{"formula": "NaBaMnCl6", "sg": "C2", "xc": "r2SCAN+U+rVV10", "electron effective mass me* at 4° to [101] [mₑ]": 3.6, "electron effective mass along b [mₑ]": 8.0, "me* along [10−1] [mₑ]": 46}